Computed values

DFT-r2SCAN gives tetragonal La2Ti3AuSi4 in P-4m2 (at the lattice parameters of La2Mn3AuSi4) a theoretical band gap of 0.0 eV.

GFN1-xTB (tight binding) predicts that monoclinic TaSi5C3Ge3 in Cm has a theoretical band gap of 0.0 eV.

HSE06@PBE gives monoclinic ordered WS1.25Se0.75 in Cm (Cm ordering, 45% unlike pairs) a theoretical band gap of 1.3 eV.

DFT (LDA) predicts that Ga2NP in R3m (-2.4% uniaxial strain along [0001], other dimensions held) has a theoretical band gap of 0.0 eV.